DFT results

We ran LAK on r²SCAN geometries on an O atom (bonded to 1 In, 1 Ga and 1 Zn; to 1 In, 1 Ga and 2 Zn without the defect; 2.22 Å from the defect) at an O vacancy holding one H (charge +1; as H on metal; the missing O was bonded to 2 In and 1 Ga; nearest metals In at 2.0 Å, Ga at 2.0 Å, In at 2.1 Å, Ga at 3.0 Å and In at 3.5 Å) in reduced-density amorphous InGaZnO₄ (ρ = 5.24 g cm⁻³) (remark: such values missed their lab check; a learned potential made the glass; the sign means little, as η is near 1) and found that its ¹⁷O quadrupolar coupling constant C_Q is -3.33 MHz.